DFT results

We ran r2SCAN on the (F(i)–Pt(Si)) defect complex in Si (net spin 0 μB at charge +1 and 1 μB at charge 0, in a metastable form at charge 0) (remark: it has rearranged away from the named sites; such energies were too low in their lab check) and found that its vertical emission energy if radiative (electron capture at charge +1) is 0.12 eV, its vertical photoionization energy (electron release from charge 0) is 0.22 eV, its vertical emission energy if radiative (hole capture at charge 0) is 0.56 eV and its vertical photoionization energy (hole release from charge +1) is 0.66 eV.
When the (V(O)–C(O)) defect complex in monoclinic HfO2 (on the O site with 3 Hf neighbours at a mean 2.08 Å and the O site with 3 Hf neighbours at a mean 2.08 Å, net spin 1 μB at charge +3 and 0 μB at charge +2, in a metastable form at charge +2) is calculated with r2SCAN (remark: it has rearranged away from the named sites; one charge is never the lowest (negative U); the host also self-traps holes; such energies were too low in their lab check), the vertical emission energy if radiative (hole capture at charge +2) is 0.89 eV and the vertical photoionization energy (hole release from charge +3) is 3.15 eV.